DFT results

crystal	method	remark	result
Al4C3(0001) with a La2O2S(0001) overlayer	r²SCAN+rVV10 with HSE06 band edges	-	VBO (film − the substrate) -1.97 eV; CBO (film − the substrate) -0.03 eV
ZnSb2O6(100) with an InSb(100) overlayer	r²SCAN+rVV10 with HSE06 band edges	-	VBO (film − the substrate) 2.55 eV; CBO (film − the substrate) -0.17 eV
F-43m InP(110) on Pm-3m BaZrO3(110)	r²SCAN+rVV10 with HSE06 band edges	-	VBO (film − the substrate) 2.64 eV; CBO (film − the substrate) -0.66 eV
CuAlSe2(110) with a CuInS2(110) overlayer, fit 2	r²SCAN+rVV10 with dielectric-dependent hybrid r²SCAN band edges	-	VBO (film − the substrate) 0.12 eV
I4/mmm SrO2(001) on F-43m BP(110)	r²SCAN+rVV10 with HSE06 band edges	-	VBO (film − the substrate) 0.03 eV; CBO (film − the substrate) 2.78 eV
C2/c Ta2O5(100) on R-3m MgCN2(01-12)	r²SCAN+rVV10 with HSE06 band edges	-	VBO (film − the substrate) -2.14 eV; CBO (film − the substrate) -2.48 eV
AlInP2(100) [zincblende (110)] with a BeTe(110) overlayer, fit 2	r²SCAN+rVV10	not checked against measurements	VBO (film − the substrate) 0.42 eV; CBO (film − the substrate) 0.65 eV
Ga2AsP(112) [zincblende (110)] with a RbNdO2(10-14) overlayer	r²SCAN+rVV10 with HSE06 band edges	4f levels left out	VBO (film − the substrate) -1.57 eV; CBO (film − the substrate) 1.46 eV